First-principles data

Formula	Symmetry	System	expt.	Method	Remark	Result
NaTaO2(SO4)	I4/mcm	-	-	HSE06	-	calculated bandgap 4.62 eV
rhombohedral Be17Ta2	No. 166	-	-	r2SCAN	-	mean atomic volume 8.8 Å^3/atom
monoclinic Nb2HfCa2RbCsO10	No. 4	-	-	r2SCAN	-	shear modulus of elasticity 40 GPa; modulus of elasticity in tension 100 GPa
hexagonal Ti2Sc3B4N3	No. 186	-	-	r2SCAN	-	net spin moment 0.00 μB per atom
triclinic Ti12GaZn10N24	No. 1	-	-	r2SCAN	-	mean atomic volume 12.2 Å^3/atom
BeB2C2	I-42d	-	-	r2SCAN	-	formation enthalpy -0.01 eV/atom
Sr2Ca3V3O13	P-6	-	-	r²SCAN+rVV10	-	mean atomic volume 14.2 Å^3/atom
monoclinic strontium gallate	No. 14	-	-	HSE06	-	formation enthalpy -2.33 eV/atom
Mg2Sn3Se7S	P213	-	-	r²SCAN+rVV10	-	compression modulus 48 GPa
triclinic VAsO4	No. 2	-	-	r2SCAN	-	mean atomic volume 17.1 Å^3/atom
Cs2Sc6S9	P-31m	(0001) surface	-	r2SCAN	-	specific surface energy 0.25 J/m^2
monoclinic Nb6ZnCu4Rb12Te24	No. 5	-	-	r²SCAN+rVV10	-	mean atomic volume 36.9 Å^3/atom
cubic Be13Ba	No. 226	-	-	PBEsol	-	net spin moment 0.00 μB per atom
CaBe2Te2	R-3m	(11-26) surface	-	r²SCAN+rVV10	-	specific surface energy 0.51 J/m^2
tetragonal BeTiAs2O8	No. 82	-	-	an optimally tuned hybrid (PBE-based)	-	tuned short-range exact-exchange admixture 33.3 %; spread of the WF selected for tuning 1.50 Å²
tetragonal HgAu7	No. 139	-	-	revTPSS	-	net spin moment 0.00 μB per atom
orthorhombic Sr5Sb2As	No. 62	-	-	r²SCAN+rVV10	-	compression modulus 36 GPa
monoclinic YbSbSe3 (100) surface	No. 14	-	-	r²SCAN+D4	-	workfunction 3.84 eV
orthorhombic Ni3Th2	No. 63	N_i	-	r2SCAN	-	N-induced change in net cell magnetic moment (one atom added) 0.00 μB
β-gallium monotelluride	-	-	GaTe (C2/m): formation enthalpy -78.8 kJ/mol (298 K, calorimetry)	r²SCAN+rVV10	-	formation enthalpy -0.41 eV/atom
rhombohedral Al3MoZr2	No. 166	-	-	r2SCAN	-	shear modulus of elasticity 86 GPa; modulus of elasticity in tension 213 GPa
CaUO4	Cmmm	-	-	HSE06	-	calculated bandgap 3.79 eV
hexagonal Al2Ac	No. 191	-	-	PBEsol	-	formation enthalpy -0.37 eV/atom
Pt2AuAl	P4/nmm	-	-	r2SCAN	-	shear modulus of elasticity 48 GPa; modulus of elasticity in tension 134 GPa
Ag3Si8H8I3	P321	-	-	HSE06	-	calculated bandgap 2.55 eV
monoclinic ordered GeTe0.2Se0.8	No. 12	-	-	a learned potential, harmonic, on a structure that the potential relaxed and DFT didn't	-	wavenumber of the lowest-lying q = 0 optical phonon computed with an ML potential (negative for an unstable mode) -104 cm-1; highest zone-centre mode wavenumber from an ML force field neglecting LO/TO splitting 167 cm-1; MLIP-predicted frequency of the softest cell-doubling mode (negative for an unstable mode) -53 cm-1; most negative phonon frequency (MLIP, 0 if no imaginary modes) -104 cm-1; phonon ω_max (MLIP) 198 cm-1
hexagonal Ti3Si	No. 194	-	-	r2SCAN	-	density 4.61 g/cc; formation energy ΔEcp relative to the most competing phases 59 meV/atom; E_coh per atom 5.14 eV/atom; total density of states (TDOS) at EF 0.82 per eV per atom
trigonal In3Se3S	No. 164	-	-	r²SCAN+rVV10	-	net spin moment 0.00 μB per atom
Na2Li2Ru7Ga2Al6	P4/nmm	-	-	HSE06	-	calculated bandgap 0.00 eV
tetragonal TiLi2N2	No. 142	-	-	r2SCAN	-	calculated bandgap 1.90 eV
Zn6ScTi2O4N5	Cmc21	(010) surface	-	r2SCAN	on (010), C next to Sc, H to O	r2SCAN energy of CH4 fragments coadsorbed on neighboring sites 0.27 eV
CaBePH	P4/nmm	-	-	HSE06	-	formation enthalpy -0.78 eV/atom